Simulation summary

With transition-state theory on optB88-vdW//r2SCAN+rVV10, we obtain for the reaction [C5H9O2]* + Hf(NMe2)4 → NMe2* + [C5H9O2]Hf(NMe2)3 (Hf(NMe2)4 = tetrakis(dimethylamido)hafnium) at a full inhibitor layer of pivalic acid (bound by tBuCOOH + OH* → C5H9O2* + H2O; 2.8 per nm²) on a-SiO2 slab with 4.1 surface OH per nm² (1.45 nm² slab cell, gas phase at 10 Pa) (remark: not checked against measurements; an unconfirmed saddle; one patch of a glass that a learned potential made; the slab has a lower form; with estimated vibrations) a log10 of the net rate per site in s⁻¹, ignoring competing reactions (150 °C) of -16.6, a log10 of the net rate per site in s⁻¹, ignoring competing reactions (250 °C) of -14.9 and a log10 of the net rate per site in s⁻¹, ignoring competing reactions (350 °C) of -13.7.